First-principles data

ZnCu2SiTe3S (P1, triclinic) by DFT-r2SCAN => net magnetization 0.00 μ_B/atom
NiNb2O6 (P-1) by r2SCAN+U (remark: the magnetic order is undecided) => net magnetization 0.22 μ_B/atom
TaLu3O7 (C222_1, orthorhombic) by DFT-r2SCAN => net magnetization 0.00 μ_B/atom
Sn3MgCa3 (C2/m, monoclinic) by r2SCAN+rVV10 => net magnetization 0.00 μ_B/atom
ReV7Ti4O28 (R3, rhombohedral) by DFT-r2SCAN => net magnetization 0.00 μ_B/atom
ZrSe3 (P2_1/m, monoclinic) by r2SCAN+rVV10 => net magnetization 0.00 μ_B/atom
In5As3Se3 (Cm, monoclinic) by DFT-r2SCAN => net magnetization 0.00 μ_B/atom
ordered Sr0.5Ca1.5LaSbO6 (P1, triclinic) by r2SCAN+rVV10 => net magnetization 0.00 μ_B/atom
Ru2TbGe2 (I4/mmm, tetragonal) by DFT-r2SCAN (remark: 4f moments left out) => net magnetization 0.00 μ_B/atom
ZrPbO4 (P2_1, monoclinic) by DFT-r2SCAN => net magnetization 0.00 μ_B/atom
Nb2N (Pnma, orthorhombic) by DFT-r2SCAN => net magnetization 0.00 μ_B/atom
NiPtSi (Pnma) by DFT-r2SCAN => net magnetization 0.00 μ_B/atom